{"formula": "trigonal Ti₅NbC₃", "sg": "P31m, trigonal", "xc": "r²SCAN+D3(BJ)+SOC", "enthalpy of formation [eV atom⁻¹]": -0.73}
{"formula": "Co3Pd2Ge3", "sg": "P3m1", "xc": "HSE06", "remark": "doubtful: it includes the strain energy of another functional's geometry", "enthalpy of formation [eV atom⁻¹]": 0.00}
{"formula": "monoclinic V₂Cr₂C₃", "sg": "C2/m, monoclinic", "xc": "TM", "remark": "doubtful: it includes the strain energy of another functional's geometry", "enthalpy of formation [eV atom⁻¹]": -0.36}
{"formula": "orthorhombic Sc₃Hf₂TaIr₆", "sg": "Cmmm, orthorhombic", "xc": "r²SCAN+SOC", "enthalpy of formation [eV atom⁻¹]": -0.96}
{"formula": "rhombohedral ordered In₀.₂₅Al₀.₇₅P₀.₅As₀.₅", "sg": "R3m, rhombohedral", "xc": "GAM", "enthalpy of formation [eV atom⁻¹]": 0.06}
{"formula": "tetragonal TiMn₂Al", "sg": "P4/mmm, tetragonal", "xc": "TM", "remark": "doubtful: it includes the strain energy of another functional's geometry", "enthalpy of formation [eV atom⁻¹]": -0.34}
{"formula": "monoclinic Mg₆S₄SeTe", "sg": "Cm, monoclinic", "xc": "BEEF-vdW", "remark": "doubtful: it includes the strain energy of another functional's geometry", "enthalpy of formation [eV atom⁻¹]": -1.35}
{"formula": "monoclinic ordered In₀.₅Ga₀.₅P₀.₅As₀.₅", "sg": "Cm, monoclinic", "xc": "PBEsol", "enthalpy of formation [eV atom⁻¹]": -0.24}
{"formula": "trigonal ordered Rb₀.₅Na₀.₅AgTe", "sg": "P3̄m1, trigonal", "xc": "HSE06", "enthalpy of formation [eV atom⁻¹]": -0.72}
{"formula": "orthorhombic Ba₂SrY₃Ag₃Al₃", "sg": "Imm2, orthorhombic", "xc": "PBEsol", "enthalpy of formation [eV atom⁻¹]": -0.13}
{"formula": "hexagonal Nb₄Zn₃", "sg": "P6/mmm, hexagonal", "xc": "PET-OMat-S (machine-learned potential)", "enthalpy of formation [eV atom⁻¹]": -0.07}
{"formula": "tetragonal GeBi₂Se₄", "sg": "I4̄m2, tetragonal", "xc": "LDA", "enthalpy of formation [eV atom⁻¹]": -0.22}
{"formula": "orthorhombic ordered K₀.₂Na₀.₈Cl", "sg": "Immm, orthorhombic", "xc": "r²SCAN+rVV10", "remark": "doubtful: it includes the strain energy of another functional's geometry", "enthalpy of formation [eV atom⁻¹]": -2.14}
{"formula": "tetragonal HfMoN₂", "sg": "P4/mmm, tetragonal", "xc": "optB88-vdW", "enthalpy of formation [eV atom⁻¹]": -1.34}
{"formula": "trigonal CdGeTeO₆", "sg": "P312, trigonal", "xc": "SevenNet-l3i5 (machine-learned potential)", "enthalpy of formation [eV atom⁻¹]": -1.28}
{"formula": "tetragonal Hg₂ZnSTe₂", "sg": "I4̄m2, tetragonal", "xc": "PET-MAD-S 1.6 (machine-learned potential)", "enthalpy of formation [eV atom⁻¹]": -0.33}
{"formula": "tetragonal CoNiAl₂", "sg": "P4/mmm, tetragonal", "xc": "r²SCAN", "enthalpy of formation [eV atom⁻¹]": -0.60}
{"formula": "cubic HgF (dimercury difluoride)", "sg": "Fm3̄m, cubic", "experiment": "Hg2F2 (tetragonal, I4/mmm): formation enthalpy -485.3 kJ/mol (298 K)", "xc": "SevenNet-l3i5 (machine-learned potential)", "remark": "doubtful: it includes the strain energy of another functional's geometry", "enthalpy of formation [eV atom⁻¹]": -0.91}
{"formula": "monoclinic CuIrCl₆", "sg": "C2/m, monoclinic", "xc": "optPBE-vdW", "remark": "doubtful: it includes the strain energy of another functional's geometry", "enthalpy of formation [eV atom⁻¹]": -0.62}
{"formula": "trigonal Al₂B₂N₃As", "sg": "P3m1, trigonal", "xc": "PET-OMAD-S (machine-learned potential)", "remark": "doubtful: it includes the strain energy of another functional's geometry", "enthalpy of formation [eV atom⁻¹]": -0.34}
{"formula": "trigonal W₂RuCo₂Si₄", "sg": "P3m1, trigonal", "xc": "PBEsol", "enthalpy of formation [eV atom⁻¹]": -0.29}
{"formula": "orthorhombic La₂InTe", "sg": "Imma, orthorhombic", "xc": "SG4", "remark": "doubtful: it includes the strain energy of another functional's geometry", "enthalpy of formation [eV atom⁻¹]": -0.94}
{"formula": "rhombohedral Na₂CaBe₂F₈", "sg": "R3̄m, rhombohedral", "xc": "PBEsol", "enthalpy of formation [eV atom⁻¹]": -3.24}
{"formula": "hexagonal ScNiGa", "sg": "P6̄2m, hexagonal", "xc": "BEEF-vdW", "enthalpy of formation [eV atom⁻¹]": -0.65}